Formula & Theory & Relative total energy (P3m1 phase taken as zero) [meV atom⁻¹] \\
\hline
rocksalt SiC & PET-OMat-S (machine-learned potential) & 752.6 \\